Simulation summary

Compound, Space group, System, Method, Result, experiment
tetragonal Ta5Si3, -, -, r2SCAN+rVV10, mass per unit volume 13.08 g/cc; E_compound − E_competing phases -60 meV/atom; cohesive energy per atom 7.70 eV per atom; total DOS at the Fermi energy 0.33 per eV per atom, density 13.06 g/cm³ (X-ray)
"CN/N-modified Si(111) (θ_CN = 2/3, θ_N = 1/3)", -, -, PBEsol, E_graft 0.582 eV per site, -
H3CO-Si-Si(O)-H dimer structure (ε = +1.5%), -, -, r2SCAN ΔSCF with a full core hole, 2p core-level shift (CLS) of the left silicon atom 0.71 eV; right-atom Si 2p BE shift 0.63 eV, -
MoB2P4, P63mc, -, HSE06 with spin-orbit coupling, computed VBM–CBM gap 1.17 eV, -
cubic Y-Ru-Pd compound Y2RuPd, Fm-3m, (110) face, r2SCAN+rVV10, surface energy σ 1.63 J/m^2, -
"WC/HfO2/SiO2 (t_HfO2 = 2.2 nm, t_SiO2 = 0.5 nm, 1 C + 2 N in the O plane)", -, -, drift-diffusion with the PBEsol/HSE06 barrier, Vth 0.196 V; channel charge Qch/q 8.66 10¹²/cm², -
Ir overlayer on Ru(0001), -, -, VASP (RPBE), d-band centre (εd) -2.23 eV; minimum exchange energy with the second layer 0.25 eV; energy of adsorbed OH above the scaling-relation value 0.05 eV; η_ORR 0.921 V; overpotential for H₂ evolution 0.07 V, -
orthorhombic Ca-Au-Pb compound CaAuPb, Pmmn, (031) face, r²SCAN, surface energy σ 0.69 J/m^2, -
monoclinic PbOF, C2/c, -, DD-r2SCANH with spin-orbit coupling, "bandgap difference (lowest direct − fundamental, DD-r2SCANH) 0.24 eV", -
orthorhombic magnesium nickel silicide MgNiSi, Pnma, -, LDA, enthalpy of formation -0.50 eV per atom, -
B1 YP, -, -, r2SCAN+rVV10, mass per unit volume 4.38 g/cc; E_compound − E_competing phases -271 meV/atom; cohesive energy per atom 5.83 eV per atom; total DOS at the Fermi energy 0.08 per eV per atom, "density 4.32 g/cm³ (X-ray), cohesive energy 1051 kJ/mol (heats of formation)"
monoclinic cesium lithium oxide CsLi3O2, C2/m, -, r²SCAN, volume 13.6 Å³ per atom, -
tetragonal Hf-V-Cr-Ga compound HfVCrGa4, P4/nmm, compare: elements, LDA, V0 (LDA) 14.10 Å³ per atom; LDA formation energy -0.317 eV per atom; maximum atomic moment m_max within the LDA 0.00 μ_B, -
"Si: the Si(001) surface with 2 Sn and 1 H added, structure 2405d4", -, -, our DFT code (PBEsol), energy referenced to the starting point -0.04 eV, -
hexagonal potassium zinc phosphide KZnP, P63/mmc, "gap: HSE06, wavelength: 589, thickness: 500", "r2SCAN with independent particles and HSE06's gap, at long wavelengths", index of refraction n(λ → ∞) at the independent-particle level 2.60; long-wavelength birefringence in the independent-particle approximation 0.635, -
hexagonal thorium ruthenium silicide ThRu3Si2, P6/mmm, -, r2SCAN+rVV10, mass per unit volume 10.08 g/cc; E_compound − E_competing phases 58 meV/atom; cohesive energy per atom 6.79 eV per atom; total DOS at the Fermi energy 0.52 per eV per atom, -